DFT results

Ta4FeCo in I422, +1.5% shear strain between [110] and [001] by r²SCAN → calculated band gap 0.0 eV
RuNiZn2 in P4/mmm by r²SCAN → DOS within ~0.2 eV of E_F 0.938 states/eV per atom, mean Fermi speed 3.151 10⁵ m/s
Nb3ZnPt4 in I4/mmm by GGA-PBEsol → E_f -0.5 eV per atom
Cd4Zn2Al in I4/mmm, on the lattice of Au4Zn2Al by r²SCAN → DOS within ~0.2 eV of E_F 0.299 states/eV per atom
Ti3IrCo2 in P4/mmm by GGA-PBEsol → lattice constant a 2.941 Å, c-axis lattice parameter 9.255 Å, mass per unit volume 9.411 g/cm3, mean nearest-neighbor separation 2.564 Å
HgZn2S2Te in Imm2 by GGA-PBEsol → E_f -0.5 eV per atom
ZrPd in Cmcm by DFT-LDA → DOS within ~0.2 eV of E_F 0.750 states/eV per atom, mean Fermi speed 2.897 10⁵ m/s
BaSrPb in F-43m by LC-ωPBE → calculated band gap 4.2 eV
ordered Ga2Te2.5Se0.5 in Cm by PET-OMAD-S+D3(BJ) (machine-learned potential) → cell volume per atom 27 Å^3/atom
TaRuNi4 in F-43m by GGA-PBEsol → largest single-site spin moment (m_max) 0.308 μB, VRH Poisson's ratio 0.292, polycrystalline longitudinal sound velocity 6.029 km s⁻¹, v_t (polycrystal) 3.269 km s⁻¹, θ_D^el 476.8 K
Ta4Zr2C3 in P31m by SevenNet-l3i5 (machine-learned potential) (remark: doubtful: the cell is unstable against strain in DFT) → stiffness matrix element C44 64.32 GPa, VRH Poisson's ratio 0.320, polycrystalline longitudinal sound velocity 5.206 km s⁻¹, v_t (polycrystal) 2.676 km s⁻¹, θ_D^el 361.3 K
gallium germanium telluride in C2/m by PBE0-1/3 → calculated min. direct gap 1.816 eV
TaCo2P2 in P-3m1 by MACE-MPA-0 (machine-learned potential) (remark: without LO-TO splitting) → highest phonon wavenumber at q = 0 (without LO–TO splitting) 386 1/cm
CaAuZn2Ge in I4mm by MS2 (remark: doubtful: it includes the strain energy of another functional's geometry) → E_f -0.5 eV per atom
Ag2HgGeTe2S2 in C2 by PBEsol+D3(BJ) (remark: doubtful: it includes the strain energy of another functional's geometry) → ΔH_mix relative to Ag2HgGeS4 (I-42m) and Ag2HgGeTe4 (I-42m) 5.189 meV/atom
ScIn2N3 in P-3m1, -0.5% biaxial strain in the (0001) plane by r²SCAN (remark: without LO-TO splitting) → highest phonon wavenumber at q = 0 (without LO–TO splitting) 609 1/cm
cadmium oxide in R3m by revTPSS → E_f -0.9 eV per atom [lab value: CdO (monteponite, Fm-3m): formation enthalpy = -258.2 kJ/mol, or -1.338 eV/atom]
SrCu2P in I-4m2 by r²SCAN → E_f -0.5 eV per atom
Pb2Cd2SeTe3 in Pm by MS0 → cell volume per atom 34 Å^3/atom
PN2Cl5 in P1 by HSE06+D3(BJ) → lowest zone-centre optic mode frequency (negative when imaginary) -32.08 1/cm
ZrAuLi2 in Pmm2 by GGA-PBEsol → cell volume per atom 18 Å^3/atom
Hf2SnS4Se2 in Cm by r2SCAN+D3(BJ) (remark: without LO-TO splitting) → highest phonon wavenumber at q = 0 (without LO–TO splitting) 322 1/cm
BAl3P3Sb in P3m1 by r²SCAN → lowest zone-centre optic mode frequency (negative when imaginary) 57.19 1/cm
Ga2Al2As3Bi in Cmm2 by r²SCAN → incompressibility 64 GPa
Sc4Zn3CdSn4 in Imm2 by r²SCAN → cell volume per atom 20 Å^3/atom
Sb2Ga2PAs3 in Pmm2 by GGA-PBEsol → DOS within ~0.2 eV of E_F 0.486 states/eV per atom
MgO in Fm-3m, +1.6% uniaxial strain along [110], other dimensions held by mTASK → calculated min. direct gap 7.374 eV [lab value: unstrained MgO (Fm-3m): band gap = 7.77 eV]
Au2ZnGeTe2Se2 in P1 by PET-MAD-S 1.6 (machine-learned potential) (remark: without LO-TO splitting) → highest phonon wavenumber at q = 0 (without LO–TO splitting) 256 1/cm
YPt2Zn in P4/mmm by AM05 → DOS within ~0.2 eV of E_F 0.442 states/eV per atom, mean Fermi speed 6.120 10⁵ m/s
LuAlNb2O8 in Cm, on the lattice of LuGaNb2O8 by r²SCAN → static k value 18
Ge3Sb2Se2Te4 in R3m by optPBE-vdW → DOS within ~0.4 eV of E_F 0.271 states/eV per atom
L12 MnPt3 in Pm-3m by r²SCAN → lowest zone-centre optic mode frequency (negative when imaginary) 119.4 1/cm